Computed values

K2HgO2(001) with a WSi2(110) overlayer by r2SCAN+rVV10 → shortest distance across the interface 3.33 angstrom, interface dipole potential step ΔV 1.41 eV
HfS2(0001) with a Nb3S4(10-10) overlayer by r2SCAN+rVV10 → shortest distance across the interface 2.50 angstrom, interface dipole potential step ΔV -1.62 eV
Pm-3m NiAl(110) on R-3m MgAl2Se4(0001) by r2SCAN+rVV10 → shortest distance across the interface 3.50 angstrom, interface dipole potential step ΔV 0.40 eV
P-6m2 NbN(10-10) on I-42d CuAlTe2(110) by r2SCAN+rVV10 → shortest distance across the interface 1.90 angstrom, interface dipole potential step ΔV 0.70 eV
SrAu2O4(100) with a TaSe3(10-1) overlayer by r2SCAN+rVV10 → shortest distance across the interface 2.39 angstrom, interface dipole potential step ΔV -0.75 eV
InGaSb2(100) [zincblende (110)] with a TiTc(110) overlayer by r2SCAN+rVV10 → shortest distance across the interface 2.51 angstrom, interface dipole potential step ΔV 0.17 eV
SrP(10-10) with a NbAs(101) overlayer by r2SCAN+rVV10 → shortest distance across the interface 2.34 angstrom, interface dipole potential step ΔV 2.15 eV
Y3Al5O12(100) with an YMg(100) overlayer by r2SCAN+rVV10 → shortest distance across the interface 2.12 angstrom, interface dipole potential step ΔV 0.47 eV